Simulation summary

According to HSEsol, InMn4Zr (F-43m, No. 216) (ferromagnetic alignment) has a magnetic moment of 2.20 μB per atom.